DFT results

Crystal, Theory, Remark, Harmonic free energy of adsorption at 10 Pa (200 °C) [eV], Harmonic free energy of adsorption at 10 Pa (300 °C) [eV], Harmonic free energy of adsorption at 10 Pa (400 °C) [eV]
WOI* on Si-terminated t-WSi₂(112), RPBE//rev-vdW-DF2, the same calculation in rev-vdW-DF2 missed its lab check on binding energies, -3.53, -3.22, -2.92